We ran GGA-PBEsol on the band of the skeletal bend at CH bonded to two C and Hf (the lower in wavenumber of 2 such; 4 modes per cell) at the reacting site after the step O-H* + HfCp2Cl2 → O-Hf(C5H5)2Cl* + HCl on α-cristobalite SiO2(101) with 4.9 single silanols per nm² (1.6 nm² cell) (remark: not checked against measurements; the product may have lower forms) and found that its out-of-plane IR intensity per cell is 0.5 km/mol.
When Fe on Zr's site in ZrSi2 (space group Cmcm) is calculated with RPBE on r2SCAN geometries (remark: not checked against measurements; may not be converged with the cell's size), the Fe impurity formation energy, referenced to bulk Fe and bulk Zr is 3.09 eV.